Simulation summary

cubic V4Fe4Bi3Sb (space group P-43m, no. 215) by DFT (LDA) (remark: doubtful: it includes the strain energy of another functional's geometry) → mixing energy relative to VFeSb and VFeBi in the F-43m structure 3.184 meV per atom
V2Fe2BiSb (space group P-4m2) by TPSS (remark: doubtful: it includes the strain energy of another functional's geometry) → mixing energy relative to VFeSb and VFeBi in the F-43m structure 5.432 meV per atom